formula, space group, system, method, remark, substitutional energy [eV]
Ga3Al3P2As4, Pmm2, "Si_Ga center (next to 3 As and 1 P), 1 in 6", PET-OMat-S (machine-learned potential), -, 1.0
GeSi4, I4_1/amd, "Sn_Ge center, 1 in 10", HSE, doubtful: it includes the strain energy of another functional's geometry, 0.6
calcium vanadium oxide CaV2O5, P2_1/m, "Cd_V center, 1 in 8", HSE, -, 6.4
Cu2ZnGeTe4, I-42m, "Ag substituting for Cu, 1 in 8", HSE, doubtful: it includes the strain energy of another functional's geometry, 0.3